Simulation summary

r2SCAN+rVV10 with HSE06 band edges run on MgTe2(110)/CaS(100) heterostructure finished: valence band offset of MgTe2 with respect to CaS = 1.16 eV, conduction band offset of MgTe2 with respect to CaS = -0.488 eV
r2SCAN+rVV10 run on Pt2Si(100) on a Zr3GeO8(103) substrate finished: d_min (film–substrate) = 1.68 Å, interface dipole potential step ΔV = -0.190 eV
r2SCAN+rVV10 run on LaZn(100) on a BaTiF6(10-10) substrate finished: d_min (film–substrate) = 2.39 Å, interface dipole potential step ΔV = -1.37 eV
r2SCAN+rVV10 run on BaWO4(101) on a GeS(100) substrate finished: work of separation per unit area = 0.331 J/m2, d_min (film–substrate) = 2.92 Å, interface dipole potential step ΔV = -0.557 eV